| formula | space group | theory | remark | result |
|---|---|---|---|---|
| triclinic VNbEuSrO6 | P1 | r2SCAN+U | - | average volume per atom 12 Å³/atom |
| rhombohedral CrRbS2 | R-3m | r2SCAN meta-GGA | - | average volume per atom 22 Å³/atom |
| C3H3F3LiNO3S | P21/c | r2SCAN+rVV10 | - | mean F Bader volume 15.0 Å^3 |
| hexagonal SnGa5Mg5 | P-6m2 | r2SCAN meta-GGA | - | CIELAB lightness 92; color coordinate a* 1; b* 1; chroma C* 1 |
| orthorhombic Na2UO5B | Cmcm | r2SCAN+U | - | B/G 1.68; speed of longitudinal sound waves 5.03 km s⁻¹; transverse sound velocity 2.90 km s⁻¹; vm 3.22 km s⁻¹; Debye temp. 410 K; minimum phonon thermal conductivity 1.1 W/m·K |
| La12Ga6C | R-3 | r2SCAN meta-GGA | - | shortest La–C bond length 2.59 Å; shortest La–Ga bond length 3.05 Å |
| trigonal Ga2ZnPd2Sc | P-3m1 | r2SCAN meta-GGA | - | formation enthalpy -0.6 eV/atom |
| RbGeI3 | Pnma | r2SCAN+rVV10 shifted to the HSE06 gap | - | refractive index for 589 nm light polarised parallel to the a-axis 2.55; refractive index at 589 nm for light polarized along b 2.67; refractive index along the c axis at 589 nm 2.51 |
| orthorhombic CuCe2CsTe4 | Cmcm | r2SCAN+rVV10 | - | average partial charge on cesium by Bader partitioning 0.76 e; average partial charge on cerium by Bader partitioning 1.69 e; average partial charge on copper by Bader partitioning 0.20 e; average partial charge on tellurium by Bader partitioning -1.08 e |
| triclinic C20H18N2O8 | P-1 | HSE06 hybrid DFT | - | calculated min. direct gap 3.36 eV; calculated band gap including spin-orbit coupling 3.35 eV |
| orthorhombic Li2H2Te | Immm | r2SCAN shifted to the HSE06 gap | - | refractive index for 589 nm light polarised parallel to the a-axis 2.35; refractive index at 589 nm for light polarized along b 2.34; refractive index along the c axis at 589 nm 2.24 |
| ScPt | Pnma | r2SCAN meta-GGA | - | N(EF) 0.56 per eV per atom |
| tetragonal Sn2PdMg2 | I41/amd | r2SCAN meta-GGA | - | bare intraband plasma frequency ħω_p 3.17 eV; smallest eigenvalue of the unscreened plasma frequency tensor 2.64 eV; lowest plasmon energy ħω_pl 13.41 eV; solar absorptance αs (opaque) 44 %; luminous transmittance T_lum for a 10 nm thin film 14 %; spectral extent of optical hyperbolicity 0.00 eV |
| tetragonal SnAuMg6 | P4/mmm | r2SCAN meta-GGA | - | Drude plasma frequency 6.44 eV; √⟨v_F²⟩ 9.86 ×10⁵ m/s; λ × ρ0 12.4 ×10⁻¹⁶ Ω m²; lowest plasma frequency ωp 6.38 eV; plasma frequency along the direction where it is highest 6.56 eV; resistivity–mean free path product along the best axis 12.0 ×10⁻¹⁶ Ω m² |
| tetragonal NpLiN2 | I41/amd | r2SCAN meta-GGA | - | average volume per atom 13 Å³/atom |
| monoclinic PuKCl6 | C2/m | r2SCAN+rVV10 | - | shortest Pu–Cl bond length 2.51 Å; shortest K–Cl bond length 3.34 Å |
| monoclinic BiEuO2F | P21/m | r2SCAN meta-GGA | - | total magnetic moment per atom 1.3 μ_B/atom |
| rhombohedral Sn5Nb6Sc | R-3m | r2SCAN meta-GGA | - | average volume per atom 21 Å³/atom |
| tetragonal MnTi2Ge2 | P4/mbm | r2SCAN + spin-orbit coupling | - | magnetocrystalline anisotropy coefficient 0.27 MJ/m³; magnetocrystalline energy 0.13 meV per magnetic atom; μ₀H_K 2.1 T; κ (magnetic hardness) 1.80; theoretical limit of the magnetic energy product (BH)_max 21 kJ/m³; spin magnetization 0.32 T |
| YZrPd2 | Amm2 | r2SCAN meta-GGA | - | average partial charge on yttrium by Bader partitioning 1.67 e; average partial charge on zirconium by Bader partitioning 1.54 e; average partial charge on palladium by Bader partitioning -1.60 e |
| PbZrCl6 | C2/m | r2SCAN+rVV10 | - | effective mass of electrons at an angle of 4° to [101] 0.91 mₑ; effective mass of electrons at an angle of 6° to [10−1] 4.8 mₑ; b-axis electron effective mass 12 mₑ |
| cubic Al10Cr | Fd-3m | r2SCAN meta-GGA | metallic, and in good metals electrons carry most of the heat | B/G 1.86; speed of longitudinal sound waves 7.24 km s⁻¹; transverse sound velocity 4.05 km s⁻¹; vm 4.51 km s⁻¹; Debye temp. 527 K; minimum phonon thermal conductivity 1.3 W/m·K |
| triclinic NiCo2Mn3P6O24 | P1 | r2SCAN+U | - | shortest P–O bond length 1.48 Å; shortest Mn–O bond length 1.82 Å; shortest Ni–O bond length 1.96 Å; shortest Co–O bond length 2.09 Å |
| trigonal ScBi2Ba3O9 | P-3m1 | r2SCAN meta-GGA | - | imaginary dielectric function ε2 (interband only) at 3 eV 1.5; imaginary dielectric function ε2 (interband only) at 5 eV 1.5 |